First-principles data

crystal & case & theory & remark & result \\
\hline
bare monoclinic HfO$_2$(001) substrate & ordered monolayer of the carboxylic acid C9H18O2 (R-COOH → RCOO* + H*, R = octyl, H* on a surface anion), 2.53 molecules per nm², 2 per cell & optB88-vdW on rev-vdW-DF2 geometries & this kind of calculation missed its lab check; such changes were mostly too negative; includes a rearrangement of the surface & change in work function on coating (the step in the vacuum level, with no band bending) -1.62 eV \\
clean Cu(100) & ordered monolayer of the thiol C12H26S (R-SH → RS* + ½ H2, R = dodecyl), 5.26 molecules per nm², 2 per cell & r2SCAN+rVV10 on rev-vdW-DF2 geometries & this kind of calculation missed its lab check; without the metal adatoms that real thiolates bind; such changes were mostly too negative & change in work function on coating -1.87 eV \\
clean W(110) & ordered monolayer of the phosphonic acid C8H19O3P (R-PO(OH)2 → RPO3H* + ½ H2, R = octyl), 4.72 molecules per nm², 1 per cell & rev-vdW-DF2 & this kind of calculation missed its lab check; such changes were mostly too negative & change in work function on coating -3.15 eV \\
hydroxylated α-Al$_2$O$_3$(0001) (15.3 bridging OH/nm²) & ordered monolayer of the silanetriol C2H8O3Si (O-H* + R-Si(OH)3 → O-Si(OH)2R* + H2O, R = ethyl), 3.41 molecules per nm², 2 per cell & r2SCAN+rVV10 on rev-vdW-DF2 geometries & this kind of calculation missed its lab check; such changes were mostly too negative; the silanes aren't cross-linked & change in work function on coating (the step in the vacuum level, with no band bending) 1.49 eV \\
clean Mo(110) & ordered monolayer of the phosphonic acid C18H39O3P (R-PO(OH)2 → RPO3* + H2, R = octadecyl), 3.58 molecules per nm², 1 per cell & BEEF-vdW on rev-vdW-DF2 geometries & this kind of calculation missed its lab check; such changes were mostly too negative & change in work function on coating -1.66 eV \\